KO3 (space group I4/mcm, no. 140) by r2SCAN meta-GGA => shear modulus 10.9 GPa, Young's modulus (Y) 28.1 GPa, transverse contraction ratio 0.29, D_calc 2.21 g/cm³, bulk modulus 22.2 GPa, Ranganathan–Ostoja-Starzewski anisotropy index 0.25
ZrCrAl6 (space group P4/mmm, no. 123) by r2SCAN meta-GGA => bare Drude plasma energy 4.19 eV, lowest principal unscreened plasma frequency 3.50 eV, lowest plasmon energy 16.64 eV, solar absorptance αs (opaque) 45 %, daylight transmission at 10 nm thickness 18 %, hyperbolic bandwidth 0.00 eV